Ruddlesden-Popper Sr3Ti2O7 with 4 Ca for Sr in 2 formula units, lowest arrangement found, stress-free, space group Cmc21, the ideal Ruddlesden-Popper cell's axes a ≤ b; DFT-PBEsol (remark: the same calculation in PBEsol on the r2SCAN+rVV10 structure missed its lab check); ε∞,aa 5.46; high-frequency dielectric constant along b 5.46; c-axis electronic dielectric constant 5.25
non-crystalline In–Ga–Zn oxide with [In]:[Ga]:[Zn] = 1:4:1, Ga atom (bonded to 5 O; 2.83 Å from the defect) at an O vacancy holding one H (charge -1; as H on metal; the missing O was bonded to 3 Ga; nearest metals Ga at 1.8 Å, Ga at 2.2 Å, Ga at 2.4 Å, Ga at 2.8 Å and Zn at 3.2 Å); DFT-r2SCAN (remark: such values missed their lab check; a learned potential made the glass; it may ionize in a larger cell; metals trap two of the electrons, and in HSE06 such forms are almost never as stable as charge +1; the sign means little, as η is near 1); ⁷¹Ga quadrupolar coupling constant C_Q 16.3 MHz; EFG asymmetry parameter η 0.99
wurtzite aluminum nitride [P63mc], B_Al–Si_Al center, in its lowest form at each charge; DFT-r2SCAN (remark: not checked against measurements); lowest eigenvalue of the elastic dipole tensor in charge state 0 (positive for lattice expansion) -15.7 eV; median of the three elastic dipole tensor eigenvalues for the defect with charge 0 (positive when the crystal tends to expand) -12.7 eV; largest eigenvalue of the defect force-dipole tensor at charge 0 (positive when the defect expands the lattice) -0.8 eV
interstitial O in amorphous In-Ga-Zn-O with an In:Ga:Zn atomic ratio of 1:3:6, at a site where it rests at charge 0 as a peroxide ion, with O bonded to Zn at 1.96 Å, Zn at 1.98 Å, and O bonded to Zn at 2.01 Å, Zn at 2.07 Å; DFT-HSE06 (remark: a learned potential made the glass; not checked against measurements, and a related check on crystals missed; the RPA puts such levels lower in energy; one site in one model; includes a lasting rearrangement of the glass); trap depth Ec − Et (0/-2) 1.11 eV
hydroxylated (0001) surface of α-Al2O3 with a bridging OH density of 15.3 nm⁻², intact adsorbed iPrOH, coverage 0.73 per nm²; r2SCAN on r2SCAN+rVV10 geometries; adsorption-induced vacuum level shift ΔE_vac (relative to the surface without adsorbate) 0.00 eV
bare Mo(110) slab, inhibitor layer of tris(dimethylamino)(methyl)silane (bound by SiMe(NMe2)3 → SiC5H15N2* + C2H6N*), 1.54 nm² cell; optB88-vdW//r2SCAN+rVV10 (remark: r2SCAN+rVV10 missed its lab check on layers' densities and losses); saturation packing density, limited by available sites or by a loss of over 1.7 eV in energy gain relative to the first molecule 1.3 molecules per nm²
F in place of one Ni atom 4.0 Å below the ferromagnetic Ni(111) surface; RPBE on rescaled rev-vdW-DF2 geometries (remark: the same calculation in rev-vdW-DF2 missed its lab check on pure metals); substitution energy with F referenced to HF(g) − ½ H2(g) and Ni to ferromagnetic bulk Ni 3.27 eV
clean Si(001)-2×1 with a single P atom at the nearest non-bonded equivalent surface site, reaction AsH3(g) → AsH2* + H* (dissociative adsorption) at the two atoms of one dimer (bare Si and bare Si), 2.36 nm² cell; transition-state theory on r2SCAN+rVV10 (remark: this method missed its lab check on barriers); log10 of the reaction rate per free site in s⁻¹ from the gas at 1 Torr and 600 °C 4.4; log10 of the reaction rate per free site in s⁻¹ from the gas at 1 Torr and 800 °C 4.1; log10 of the reaction rate per free site in s⁻¹ from the gas at 1 Torr and 1000 °C 3.9